DFT results

Formula; Space group; Case; Functional; E_strain [meV per atom]; ⟨σ∥⟩ (tension positive) [GPa]
ordered Ge1.5Si1.5N4; P3, no. 143; +3% biaxial strain in the (11-20) plane, other dimensions held; PET-OMAD-S (machine-learned potential); 28.84; 12.72